Computed values

crystal; case; theory; remark; quadrupole coupling C_Q of ²H [MHz]; field-gradient asymmetry η
amorphous gallium-zinc oxide (1:2 Ga:Zn); "H atom (of a hydroxyl; nearest O at 0.974 and 2.22 Å; its O has Ga at 1.87 Å (which has 4 O), Zn at 2.08 Å (4 O), Zn at 2.20 Å (4 O)) at interstitial H (charge +1; as a hydroxyl; nearest metals Zn at 2.5 Å, Ga at 2.5 Å, Zn at 2.6 Å, Zn at 2.9 Å and Zn at 3.1 Å)"; r2SCAN; "such values missed their lab check, which had only other elements; a learned potential made the glass"; 0.275; 0.01
amorphous indium-gallium oxide (2:1 In:Ga); "H atom (of a hydroxyl; nearest O at 0.994 and 1.74 Å; its O has Ga at 1.92 Å (which has 4 O), Ga at 2.17 Å (5 O), In at 2.37 Å (6 O)) at interstitial H (charge +1; as a hydroxyl; nearest metals Ga at 2.2 Å, Ga at 2.5 Å, In at 2.7 Å, In at 2.8 Å and Ga at 2.8 Å)"; r2SCAN; "such values missed their lab check, which had only other elements; a learned potential made the glass"; 0.209; 0.10
amorphous In-Ga-Zn oxide (In:Ga:Zn = 1:4:1); "H atom (neighbours Ga at 1.67 Å (which has 3 O), Ga at 1.71 Å (4 O); nearest O at 2.59 and 2.73 Å) at an O vacancy holding one H (charge +1; as H on metal; the missing O was bonded to 3 Ga; nearest metals Ga at 1.7 Å, Ga at 1.9 Å, Ga at 2.4 Å, Ga at 3.6 Å and Ga at 3.8 Å)"; LAK on r²SCAN geometries; "such values missed their lab check, which had only other elements; a learned potential made the glass"; 0.082; 0.23
amorphous indium-gallium oxide (1:2 In:Ga); "H atom (neighbours Ga at 1.57 Å (which has 3 O), In at 2.18 Å (3 O); nearest O at 2.73 and 2.74 Å) at an O vacancy holding one H (charge -1; as H on metal; the missing O was bonded to 1 In and 2 Ga; nearest metals Ga at 1.8 Å, In at 2.1 Å, Ga at 2.4 Å, In at 3.0 Å and Ga at 3.6 Å)"; r2SCAN; "such values missed their lab check, which had only other elements; a learned potential made the glass; it may ionize in a larger cell; metals trap two of the electrons, and in HSE06 such forms are almost never as stable as charge +1"; 0.074; 0.17
amorphous indium-zinc oxide (1:3 In:Zn); "H atom (neighbours Zn at 1.65 Å (which has 4 O), Zn at 1.68 Å (3 O); nearest O at 2.53 and 2.75 Å) at an O vacancy with one H 3.7 Å away (charge -1; as H on metal; the missing O was bonded to 4 Zn; the metals nearest to the vacant site are Zn at 1.3 Å, Zn at 1.7 Å, Zn at 1.7 Å, Zn at 2.8 Å and In at 3.3 Å)"; r2SCAN; "such values missed their lab check, which had only other elements; a learned potential made the glass; it may ionize in a larger cell; metals trap two of the electrons, and in HSE06 such forms are almost never as stable as charge +1; includes a lasting rearrangement of the glass"; 0.064; 0.43
amorphous In-Ga-Zn oxide (In:Ga:Zn = 2:1:1); "H atom (neighbours Ga at 1.53 Å (which has 3 O); nearest O at 2.14 and 2.80 Å) at an O vacancy with one H 3.1 Å away (charge -1; as H on metal; the missing O was bonded to 1 Ga and 2 Zn; the metals nearest to the vacant site are Zn at 1.6 Å, Ga at 1.6 Å, Zn at 2.2 Å, Zn at 2.6 Å and In at 3.3 Å)"; HSE06 on r²SCAN geometries; "such values missed their lab check, which had only other elements; a learned potential made the glass; the structure isn't a minimum in HSE06; it may ionize in a larger cell; metals trap two of the electrons, and in HSE06 such forms are almost never as stable as charge +1"; 0.079; 0.12
amorphous phase of In-Ga-Zn-O with 3:1:2 cation stoichiometry; "H atom (of a hydroxyl; nearest O at 0.968 and 2.30 Å; its O has Zn at 1.89 Å (which has 4 O), Zn at 1.97 Å (5 O)) at interstitial H (charge -1; as a hydroxyl; nearest metals Zn at 2.4 Å, Zn at 2.5 Å, Ga at 2.9 Å, Ga at 3.2 Å and In at 3.3 Å)"; r2SCAN; "such values missed their lab check, which had only other elements; a learned potential made the glass; it may ionize in a larger cell; metals trap two of the electrons, and in HSE06 such forms are almost never as stable as charge +1; includes a lasting rearrangement of the glass"; 0.293; 0.06
amorphous In-Ga-Zn oxide (In:Ga:Zn = 1:2:1); "H atom (neighbours Ga at 1.56 Å (which has 3 O); nearest O at 2.59 and 2.62 Å) at interstitial H (charge -1; as H on metal; nearest metals Ga at 1.6 Å, Zn at 2.6 Å, Ga at 2.8 Å, Zn at 2.9 Å and In at 3.0 Å)"; r2SCAN; "such values missed their lab check, which had only other elements; a learned potential made the glass; usually not the lowest form at this charge; includes a lasting rearrangement of the glass"; 0.078; 0.05
amorphous phase of In-Ga-Zn-O with 1:3:6 cation stoichiometry; "H atom (neighbours Zn at 1.62 Å (which has 3 O), Zn at 1.86 Å (4 O); nearest O at 2.32 and 2.71 Å) at an O vacancy with one H 3.6 Å away (charge -1; as H on metal; the missing O was bonded to 4 Zn; the metals nearest to the vacant site are Zn at 1.6 Å, In at 1.6 Å, Zn at 1.9 Å, Zn at 3.3 Å and Zn at 3.5 Å)"; r2SCAN; "such values missed their lab check, which had only other elements; a learned potential made the glass; metals trap two of the electrons, and in HSE06 such forms are almost never as stable as charge +1"; 0.062; 0.36
amorphous In-Zn oxide (In:Zn = 2:1); "H atom (neighbours Zn at 1.70 Å (which has 3 O), In at 2.15 Å (5 O); nearest O at 2.58 and 2.64 Å; H at 1.70 Å) at two interstitial H from a split H2 (charge 0; as one H on metal and a hydroxyl; the metals nearest to either H are Zn at 1.7 Å, In at 2.1 Å, In at 2.6 Å, In at 2.8 Å and In at 2.9 Å)"; r2SCAN; "such values missed their lab check, which had only other elements; a learned potential made the glass"; 0.033; 0.55
amorphous Ga-Zn oxide (Ga:Zn = 5:1); "H atom (neighbours Ga at 1.63 Å (which has 4 O), Ga at 1.65 Å (4 O); nearest O at 2.38 and 2.38 Å) at interstitial H (charge -1; as H on metal; nearest metals Ga at 1.6 Å, Ga at 1.6 Å, Ga at 2.9 Å, Ga at 3.0 Å and Ga at 3.3 Å)"; LAK on r²SCAN geometries; "such values missed their lab check, which had only other elements; a learned potential made the glass; usually not the lowest form at this charge"; 0.129; 0.03
amorphous gallium-zinc oxide (1:5 Ga:Zn); "H atom (neighbours Zn at 1.63 Å (which has 3 O), Zn at 1.87 Å (3 O); nearest O at 2.49 and 2.70 Å) at an O vacancy holding one H (charge -1; as H on metal; the missing O was bonded to 1 Ga and 2 Zn; nearest metals Ga at 1.5 Å, Zn at 1.5 Å, Zn at 1.9 Å, Zn at 3.1 Å and Zn at 3.2 Å)"; r2SCAN; "such values missed their lab check, which had only other elements; a learned potential made the glass; it may ionize in a larger cell; metals trap two of the electrons, and in HSE06 such forms are almost never as stable as charge +1"; 0.046; 0.53
amorphous In-Ga-Zn oxide (In:Ga:Zn = 3:2:1); "H atom (of a hydroxyl; nearest O at 0.984 and 1.80 Å; its O has Ga at 1.99 Å (which has 5 O), Ga at 2.04 Å (6 O)) at interstitial H (charge -1; as a hydroxyl; nearest metals Zn at 2.4 Å, Ga at 2.4 Å, Ga at 2.5 Å, Ga at 2.7 Å and In at 2.9 Å)"; r2SCAN; "such values missed their lab check, which had only other elements; a learned potential made the glass; metals trap two of the electrons, and in HSE06 such forms are almost never as stable as charge +1; includes a lasting rearrangement of the glass"; 0.228; 0.01
amorphous phase of In-Ga-Zn-O with 1:3:2 cation stoichiometry; "H atom (neighbours Ga at 1.55 Å (which has 3 O); nearest O at 2.49 and 2.52 Å) at an O vacancy with one H 3.9 Å away (charge -1; as H on metal; the missing O was bonded to 2 Ga and 1 Zn; the metals nearest to the vacant site are Zn at 1.2 Å, Ga at 1.8 Å, Ga at 2.2 Å, Zn at 3.1 Å and Zn at 3.6 Å)"; LAK on r²SCAN geometries; "such values missed their lab check, which had only other elements; a learned potential made the glass; metals trap two of the electrons, and in HSE06 such forms are almost never as stable as charge +1; includes a lasting rearrangement of the glass"; 0.080; 0.09
amorphous phase of In-Ga-Zn-O with 5:1:6 cation stoichiometry; "H atom (of a hydroxyl; nearest O at 0.973 and 2.23 Å; its O has In at 2.17 Å (which has 5 O), Zn at 2.25 Å (5 O), In at 2.37 Å (5 O)) at an O vacancy holding two H (charge +2; as one H on metal and a hydroxyl; the missing O was bonded to 1 In and 2 Zn; nearest metals Zn at 1.9 Å, Zn at 2.0 Å, In at 2.2 Å, Zn at 2.7 Å and Zn at 3.1 Å)"; LAK on r²SCAN geometries; "such values missed their lab check, which had only other elements; a learned potential made the glass"; 0.277; 0.06
amorphous phase of In-Ga-Zn-O with 2:3:1 cation stoichiometry; "H atom (neighbours In at 1.80 Å (which has 5 O), Zn at 1.85 Å (4 O); nearest O at 2.54 and 2.57 Å) at interstitial H (charge -1; as H on metal; nearest metals In at 1.8 Å, Zn at 1.9 Å, Ga at 2.3 Å, In at 2.6 Å and In at 3.5 Å)"; LAK on r²SCAN geometries; "such values missed their lab check, which had only other elements; a learned potential made the glass; usually not the lowest form at this charge; includes a lasting rearrangement of the glass"; 0.042; 0.70
Ga2O3 (amorphous); "H atom (neighbours Ga at 1.64 Å (which has 4 O), Ga at 2.13 Å (4 O); nearest O at 2.48 and 2.55 Å) at an O vacancy holding one H (charge -1; as H on metal; the missing O was bonded to 3 Ga; nearest metals Ga at 2.0 Å, Ga at 2.0 Å, Ga at 2.6 Å, Ga at 2.7 Å and Ga at 3.0 Å)"; LAK on r²SCAN geometries; "such values missed their lab check, which had only other elements; a learned potential made the glass; metals trap two of the electrons"; 0.068; 0.05
amorphous gallium-zinc oxide (1:1 Ga:Zn); "H atom (of a hydroxyl; nearest O at 0.970 and 2.42 Å; its O has Ga at 1.88 Å (which has 5 O), Zn at 2.12 Å (4 O)) at interstitial H (charge +1; as a hydroxyl; nearest metals Ga at 2.4 Å, Zn at 2.7 Å, Ga at 2.8 Å, Zn at 2.8 Å and Ga at 3.4 Å)"; r2SCAN; "such values missed their lab check, which had only other elements; a learned potential made the glass"; 0.286; 0.06
amorphous indium-zinc oxide (1:1 In:Zn); "H atom (neighbours Zn at 1.65 Å (which has 3 O), In at 1.82 Å (4 O); nearest O at 2.72 and 2.91 Å) at an O vacancy holding one H (charge +1; as H on metal; the missing O was bonded to 1 In and 2 Zn; nearest metals Zn at 1.8 Å, In at 2.1 Å, Zn at 2.4 Å, Zn at 3.4 Å and Zn at 3.5 Å)"; r2SCAN; "such values missed their lab check, which had only other elements; a learned potential made the glass; the structure isn't a minimum in HSE06"; 0.062; 0.53
amorphous indium-gallium oxide (1:5 In:Ga); "H atom (of a hydroxyl; nearest O at 1.013 and 1.61 Å; its O has Ga at 1.88 Å (which has 3 O), Ga at 1.90 Å (4 O)) at an O vacancy holding two H (charge +2; as one H on metal and a hydroxyl; the missing O was bonded to 1 In and 2 Ga; nearest metals Ga at 1.8 Å, Ga at 1.9 Å, In at 2.5 Å, Ga at 3.2 Å and Ga at 3.6 Å)"; LAK on r²SCAN geometries; "such values missed their lab check, which had only other elements; a learned potential made the glass"; 0.163; 0.17
amorphous InGaZnO4; "H atom (of a hydroxyl; nearest O at 0.983 and 1.73 Å; its O has In at 2.15 Å (which has 5 O), In at 2.20 Å (6 O)) at an O vacancy holding two H (charge 0; as one H on metal and a hydroxyl; the missing O was bonded to 3 In; nearest metals In at 2.0 Å, In at 2.2 Å, In at 2.3 Å, Zn at 3.0 Å and In at 3.2 Å)"; LAK on r²SCAN geometries; "such values missed their lab check, which had only other elements; a learned potential made the glass; includes a lasting rearrangement of the glass"; 0.228; 0.06
amorphous indium-zinc oxide (5:1 In:Zn); "H atom (of a hydroxyl; nearest O at 1.048 and 1.36 Å; its O has Zn at 1.97 Å (which has 3 O), In at 2.13 Å (6 O), In at 2.36 Å (6 O)) at interstitial H (charge -1; as a hydroxyl; nearest metals Zn at 2.4 Å, In at 2.6 Å, In at 2.6 Å, In at 2.7 Å and In at 2.9 Å)"; LAK on r²SCAN geometries; "such values missed their lab check, which had only other elements; a learned potential made the glass; metals trap two of the electrons, and in HSE06 such forms are almost never as stable as charge +1; includes a lasting rearrangement of the glass"; 0.096; 0.16
amorphous In-Ga oxide (In:Ga = 1:1); "H atom (neighbours In at 1.90 Å (which has 4 O), In at 1.94 Å (4 O); nearest O at 2.52 and 2.60 Å) at an O vacancy holding two H (charge 0; as two H on metals; the missing O was bonded to 3 In and 1 Ga; nearest metals In at 1.9 Å, In at 2.1 Å, Ga at 2.4 Å, In at 2.5 Å and In at 3.9 Å)"; r2SCAN; "such values missed their lab check, which had only other elements; a learned potential made the glass"; 0.047; 0.26
amorphous phase of In-Ga-Zn-O with 2:1:3 cation stoichiometry; "H atom (of a hydroxyl; nearest O at 0.981 and 2.13 Å; its O has Zn at 2.06 Å (which has 4 O), In at 2.28 Å (5 O), In at 2.38 Å (5 O)) at interstitial H (charge +1; as a hydroxyl; nearest metals Zn at 2.4 Å, In at 2.7 Å, In at 2.7 Å, Zn at 2.9 Å and Zn at 3.0 Å)"; r2SCAN; "such values missed their lab check, which had only other elements; a learned potential made the glass"; 0.252; 0.04
amorphous indium-gallium oxide (3:1 In:Ga); "H atom (of a hydroxyl; nearest O at 0.975 and 2.14 Å; its O has In at 2.15 Å (which has 5 O), In at 2.34 Å (6 O), In at 2.37 Å (6 O)) at interstitial H (charge -1; as a hydroxyl; nearest metals In at 2.5 Å, In at 2.5 Å, In at 2.8 Å, In at 3.0 Å and In at 3.3 Å)"; LAK on r²SCAN geometries; "such values missed their lab check, which had only other elements; a learned potential made the glass; it may ionize in a larger cell; metals trap two of the electrons, and in HSE06 such forms are almost never as stable as charge +1; includes a lasting rearrangement of the glass"; 0.271; 0.01
amorphous phase of In-Ga-Zn-O with 1:1:2 cation stoichiometry; "H atom (neighbours Ga at 1.62 Å (which has 3 O), Ga at 1.78 Å (4 O); nearest O at 2.48 and 2.50 Å) at an O vacancy with one H 3.1 Å away (charge -1; as H on metal; the missing O was bonded to 2 Ga and 1 Zn; the metals nearest to the vacant site are In at 1.8 Å, Zn at 2.1 Å, Ga at 2.7 Å, In at 3.0 Å and Ga at 3.1 Å)"; r2SCAN; "such values missed their lab check, which had only other elements; a learned potential made the glass; it may ionize in a larger cell; metals trap two of the electrons, and in HSE06 such forms are almost never as stable as charge +1"; 0.082; 0.21
amorphous In-Ga-Zn oxide (In:Ga:Zn = 5:1:3); "H atom (of a hydroxyl; nearest O at 1.007 and 1.63 Å; its O has Zn at 2.02 Å (which has 5 O), In at 2.17 Å (5 O), In at 2.54 Å (6 O)) at interstitial H (charge -1; as a hydroxyl; nearest metals Zn at 2.3 Å, In at 2.6 Å, Ga at 2.8 Å, In at 2.9 Å and Zn at 3.0 Å)"; LAK on r²SCAN geometries; "such values missed their lab check, which had only other elements; a learned potential made the glass; it may ionize in a larger cell; metals trap two of the electrons, and in HSE06 such forms are almost never as stable as charge +1"; 0.176; 0.05
amorphous In-Zn oxide (In:Zn = 1:5); "H atom (neighbours Zn at 1.71 Å (which has 3 O), Zn at 1.74 Å (3 O), Zn at 1.75 Å (3 O); nearest O at 2.47 and 2.60 Å) at interstitial H (charge -1; as H on metal; nearest metals Zn at 1.7 Å, Zn at 1.7 Å, Zn at 1.7 Å, Zn at 3.3 Å and Zn at 3.4 Å)"; HSE06 on r²SCAN geometries; "such values missed their lab check, which had only other elements; a learned potential made the glass; usually not the lowest form at this charge"; -0.056; 0.81
amorphous gallium-zinc oxide (2:1 Ga:Zn); "H atom (neighbours Ga at 1.60 Å (which has 3 O); nearest O at 2.49 and 2.57 Å) at an O vacancy holding one H (charge +1; as H on metal; the missing O was bonded to 2 Ga and 2 Zn; nearest metals Ga at 1.7 Å, Ga at 2.2 Å, Zn at 2.5 Å, Zn at 2.5 Å and Zn at 2.9 Å)"; r2SCAN; "such values missed their lab check, which had only other elements; a learned potential made the glass"; 0.063; 0.13
amorphous phase of In-Ga-Zn-O with 2:1:2 cation stoichiometry; "H atom (of a hydroxyl; nearest O at 0.989 and 1.76 Å; its O has Ga at 1.92 Å (which has 4 O), In at 2.15 Å (6 O)) at an O vacancy holding two H (charge +2; as one H on metal and a hydroxyl; the missing O was bonded to 1 In, 1 Ga and 1 Zn; nearest metals Ga at 1.7 Å, In at 2.3 Å, Zn at 2.4 Å, In at 3.3 Å and Zn at 3.4 Å)"; LAK on r²SCAN geometries; "such values missed their lab check, which had only other elements; a learned potential made the glass"; 0.219; 0.09
In2O3 (amorphous); "H atom (of a hydroxyl; nearest O at 0.989 and 1.73 Å; its O has In at 2.15 Å (which has 5 O), In at 2.17 Å (5 O), In at 2.52 Å (6 O)) at an O vacancy holding two H (charge +2; as one H on metal and a hydroxyl; the missing O was bonded to 4 In; nearest metals In at 2.0 Å, In at 2.3 Å, In at 2.4 Å, In at 2.9 Å and In at 4.0 Å)"; r2SCAN; "such values missed their lab check, which had only other elements; a learned potential made the glass"; 0.221; 0.09
amorphous indium-zinc oxide (1:2 In:Zn); "H atom (neighbours Zn at 1.62 Å (which has 4 O), In at 1.82 Å (4 O); nearest O at 2.58 and 2.59 Å) at an O vacancy holding two H (charge 0; as two H on metals; the missing O was bonded to 1 In and 3 Zn; nearest metals Zn at 1.8 Å, In at 1.8 Å, Zn at 2.2 Å, Zn at 2.7 Å and In at 3.2 Å)"; r2SCAN; "such values missed their lab check, which had only other elements; a learned potential made the glass"; 0.096; 0.08